Q: What does HSE06 on r²SCAN geometries give for a Zn atom (bonded to 4 O at 1.93 to 2.18 Å) in InGaZnO4 in the amorphous state (non-defective cell, melt-quench realization 1) (remark: such values missed their lab check; a learned potential made the glass)?
A: The zinc-67 quadrupolar coupling C_Q is 24.1 MHz.